Simulation summary

| Formula | System | Theory | O-H separation at the saddle point for the dissociating bond [angstrom] | abs(ν_imag) at the TS, rigid slab [1/cm] | net Bader charge of the adsorbate at the transition state [e] | Zero-point energy correction to the forward activation energy [eV] |
|---|---|---|---|---|---|---|
| *CH3OH → *CH3O + *H on CH2CHCH2*-precovered Ru(0001), 2.9 CH2CHCH2* nm⁻² | supercell area of 1.02 nm² | rev-vdW-DF2 | 1.39 | 1098 | -0.40 | -0.20 |